substitutional platinum on an ruthenium site in a-Ru70Ta30, mean over sites
functional: PBEsol on r²SCAN geometries
remark: not checked against measurements; a learned potential made the glass
substitution energy relative to bulk Pt and bulk Ru: -0.45 eV

Co/Si-terminated CoSi2(110) slab with Sc substituted for one of its top-layer Si atoms
functional: RPBE on rescaled rev-vdW-DF2 geometries
remark: the same calculation in rev-vdW-DF2 missed its lab check on pure metals
Sc_Si defect formation energy with chemical potentials from solid Sc and solid Si: -0.56 eV
E_segr from a like site at 3.8 Å depth to this site (negative if exothermic): -0.87 eV

Y on Ru's site in amorphous Ru46W28N26, mean over sites
functional: PBEsol on r²SCAN geometries
remark: not checked against measurements; a learned potential made the glass; the glass settled further at some sites; only 2 sites gave a value
substitution energy relative to bulk Y and bulk Ru: -0.33 eV

substitutional H at the Ti site 0.4 Å below the Si/Ti-terminated TiSi(210) surface, axes b < c < a, H sits at the side of the vacancy, whose formation is included
functional: RPBE on rescaled rev-vdW-DF2 geometries
remark: the same calculation in rev-vdW-DF2 missed its lab check on pure metals
H-for-Ti substitution energy vs. ½ H2(g) and bulk Ti: 2.10 eV
E_segr from a like site at 5.1 Å depth to this site (negative if exothermic): -1.16 eV